Computed values

crystal  case  theory  remark  nuclear quadrupole coupling constant C_Q of ¹⁷O [MHz]
amorphous phase of InGaZnO$_{4}$ (3 K/ps quench)  O atom (bonded to 1 In, 2 Ga and 1 Zn; 2.73 Å from the defect) at an O vacancy (charge +2; the missing O was bonded to 2 Ga and 1 Zn; nearest metals Ga at 1.9 Å, Ga at 2.0 Å, Zn at 2.7 Å, Zn at 2.8 Å and Zn at 3.2 Å)  HSE06 on r²SCAN geometries  such values missed their lab check; a learned potential made the glass  2.37